Computed values

compound; symmetry; system; method; remark; equilibrium activation energy of diffusion by Al vacancies, from its most stable site (Rh-rich) [eV]; equilibrium activation energy of diffusion by Al vacancies, from its most stable site (Al-rich) [eV]
rhodium aluminide; Pm-3m, No. 221; Ru impurity, rich limits from the elemental reference phases or the onset of spontaneous vacancy formation, neglecting secondary compound phases; optB86b-vdW on r²SCAN geometries; "the same calculation in r2SCAN missed its lab check; this route is in doubt"; 3.33; 8.52